IrO4Sn (Cmmm) by r2SCAN => site magnetic moment (max.) 0.42 μB, saturation magnetization 0.00 T, absolute spin polarisation at the Fermi level 0.00 %, energy by which FM order is favored over the best competing order -6 meV per magnetic atom
La3Co2Sn7 (Cmmm) by r2SCAN => site magnetic moment (max.) 0.71 μB, saturation magnetization 0.05 T, absolute spin polarisation at the Fermi level 26 %, energy by which FM order is favored over the best competing order 7 meV per magnetic atom
L10 CrPt by r2SCAN => site magnetic moment (max.) 3.06 μB, saturation magnetization 0.00 T, absolute spin polarisation at the Fermi level 0.00 %, energy by which FM order is favored over the best competing order -429 meV per magnetic atom [observed: CrPt (CuAuI type, P4/mmm): ordered moment 2.24 μB (for Cr, 300 K, atomically ordered)]
Fe13Zn3 (Pm-3m) by r2SCAN => site magnetic moment (max.) 2.82 μB, saturation magnetization 2.04 T, absolute spin polarisation at the Fermi level 24 %, energy by which FM order is favored over the best competing order 103 meV per magnetic atom
Sb3SmV (Pbcm) by PBEsol (remark: 4f moments left out) => site magnetic moment (max.) 0.79 μB, saturation magnetization 0.00 T, absolute spin polarisation at the Fermi level 0.00 %, energy by which FM order is favored over the best competing order -7 meV per magnetic atom
AlTi4Zn3 (Pmmm) by r2SCAN => site magnetic moment (max.) 0.81 μB, saturation magnetization 0.00 T, absolute spin polarisation at the Fermi level 0.00 %, energy by which FM order is favored over the best competing order -7 meV per magnetic atom
CoNiY (Imma) by r2SCAN => site magnetic moment (max.) 1.56 μB, saturation magnetization 0.00 T, absolute spin polarisation at the Fermi level 0.00 %, energy by which FM order is favored over the best competing order -13 meV per magnetic atom
MnSe5Zn4 (Cm) by r2SCAN => site magnetic moment (max.) 4.26 μB, saturation magnetization 0.00 T, energy by which FM order is favored over the best competing order -46 meV per magnetic atom
Fe4LiNi15 (P4/mmm) by r2SCAN => site magnetic moment (max.) 3.18 μB, saturation magnetization 1.21 T, absolute spin polarisation at the Fermi level 45 %, energy by which FM order is favored over the best competing order 11 meV per magnetic atom
Co2Mn3 (P4132) by r2SCAN => site magnetic moment (max.) 3.83 μB, saturation magnetization 1.91 T, absolute spin polarisation at the Fermi level 21 %, energy by which FM order is favored over the best competing order -26 meV per magnetic atom
FeCo4In5 (P4/mmm) by r2SCAN (remark: the magnetic order is undecided) => site magnetic moment (max.) 2.71 μB, saturation magnetization 0.00 T, absolute spin polarisation at the Fermi level 0.00 %, energy by which FM order is favored over the best competing order -15 meV per magnetic atom
Sr3FeO6 (P21/c) by r2SCAN (remark: the magnetic order is undecided) => site magnetic moment (max.) 2.35 μB, saturation magnetization 0.33 T
Cu7Mn11O24 (P1) by r2SCAN+U => site magnetic moment (max.) 3.41 μB, saturation magnetization 0.96 T, absolute spin polarisation at the Fermi level 100 %, energy by which FM order is favored over the best competing order -8 meV per magnetic atom
EuGe2Ir2 (I4/mmm) by r2SCAN (remark: the magnetic order is undecided) => site magnetic moment (max.) 6.74 μB, saturation magnetization 0.88 T, absolute spin polarisation at the Fermi level 46 %, energy by which FM order is favored over the best competing order 4 meV per magnetic atom
manganese orthotellurate (R-3) by r2SCAN+U => site magnetic moment (max.) 4.19 μB, saturation magnetization 0.00 T, energy by which FM order is favored over the best competing order -15 meV per magnetic atom
NbSiTi2 (P42/n) by r2SCAN => site magnetic moment (max.) 0.51 μB, saturation magnetization 0.00 T, absolute spin polarisation at the Fermi level 0.00 %, energy by which FM order is favored over the best competing order -17 meV per magnetic atom